First-principles data

isolated Cu adatom on a pseudomorphic W monolayer on Ru(0001)
functional: RPBE
remark: not checked against measurements; the added element's arrangement is assumed
hopping diffusion barrier in the easiest direction: 0.091 eV

a single Mo adatom on W(110) with Mn in a quarter of its top layer
functional: r2SCAN+rVV10
remark: not checked against measurements; the added element's arrangement is assumed
hopping diffusion barrier in the easiest direction: 0.813 eV

one Cu atom coadsorbed with 0.25 monolayer of I on Co(0001)
functional: RPBE
remark: not checked against measurements; a lower route may have been missed; the added element's arrangement is assumed
hopping diffusion barrier in the easiest direction: 0.362 eV

single Ru adatom on a coherently strained Nb bilayer on a substrate of Ta(110)
functional: r2SCAN+rVV10
remark: not checked against measurements; the added element's arrangement is assumed
hopping diffusion barrier in the easiest direction: 0.459 eV

isolated Mo adatom on Cu(110) under 1.5% biaxial compressive strain
functional: r2SCAN+rVV10
remark: not checked against measurements; the adatom is metastable, as it's lower once it enters or rearranges the surface; functionals disagree on its spin
hopping diffusion barrier in the easiest direction: 0.141 eV
hopping diffusion barrier in the second easiest direction: 1.231 eV
barrier for exchange with a surface atom: 0.184 eV

single rhodium adatom on two pseudomorphic layers of Cu on Rh(111)
functional: RPBE
remark: not checked against measurements; the added element's arrangement is assumed
hopping diffusion barrier in the easiest direction: 0.045 eV

a single Mo adatom on Mo(110)
functional: RPBE
remark: the same calculation in r2SCAN+rVV10 missed its lab check on barriers
hopping diffusion barrier in the easiest direction: 0.559 eV

isolated Mo adatom on a pseudomorphic Ru monolayer on Ir(111)
functional: GGA-PBEsol
remark: not checked against measurements; the added element's arrangement is assumed
hopping diffusion barrier in the easiest direction: 0.586 eV

one Co adatom on Si(111):F (one F on each surface Si)
functional: HSE06//r2SCAN+rVV10
remark: the same calculation in r2SCAN+rVV10 missed its lab check on barriers; the adatom is metastable, as it's lower once it enters or rearranges the surface; it may sink or react before it hops; it lies within the top layers, so is no ordinary adatom; the program warned about an electronic state; an idealized termination
hopping diffusion barrier in the easiest direction: 1.037 eV

a single Ru adatom on bare TiN(111), ending in Ti
functional: r2SCAN+rVV10
remark: this method missed its lab check on barriers; the program warned about an electronic state; the slab's magnetism may be an artefact
hopping diffusion barrier in the easiest direction: 0.306 eV